A Zn substitutional on In in YSc2InN4 [#119] (biaxial ε_∥ = -0.75% on (001), doping level 1/5) was studied in DFT (PBEsol), where its ΔE_sub equals 1.0 eV. HfNbC2(11-20) [#166] (d_slab = 9.7 Å) was studied in DFT (PBE), where its D(E) averaged from about 0.2 eV below to about 0.2 eV above E_F equals 0.378 states/eV per atom.